GW (G0W0 from HSE06) run on CdBaAsF (P4/nmm, No. 129), -0.75% uniaxial strain along [001] finished: theoretical band gap Eg = 1.9 eV
MVS run on AlGaNi2CoFeHf2 (Pmm2, No. 25) finished: theoretical band gap Eg = 0.0 eV